* Hf-site Nb near the a-HfO2/a-SiO2 interface, at a depth of 0.2 Å in amorphous HfO2 from interface 2, 7-fold coordinated by O: DFT-HSE06 (remark: one site in one model; this method missed its lab check) Fermi contact coupling of 93Nb at the atom carrying the most spin, charge state 0 -404.8 MHz